DFT results

1. diamond cubic silicon (space group Fd-3m), (Li_i + Sn_Si) complex, charge +1, C2v symmetry: RPBE at r2SCAN's lattice mean bond length d_Li–Si from the defect Li to its 4 nearest Si atoms (64-atom host supercell, 1×1×1 k-mesh) 2.461 Å